Computed values

crystal	space group	system	method	spin density integrated over the atom's Voronoi cell [electrons]
zinc-blende SiGe	F-43m	vacancy of Ge next to a vacancy of Si, an ordered alloy, charge -2, spin 1, about Cs symmetry, nucleus: Si with 3 Ge at 2.41 to 2.51 Å, 4.33 Å from the atom with the most spin, mean of 2 alike	r2SCAN on HSE06 geometries	0.039
beta-Si3N4	P63/m	Ge on Si's site next to a vacancy of N, charge 0, spin 1/2, on the N site with 3 Si at a mean 1.73 Å, about Cs symmetry, nucleus: Si with 3 N at 1.72 to 1.74 Å, with the most spin	r2SCAN on HSE06 geometries	0.314